First-principles data

Cd1 In4 P4 Se1 in #82 / r²SCAN+rVV10 / bulk modulus 65 GPa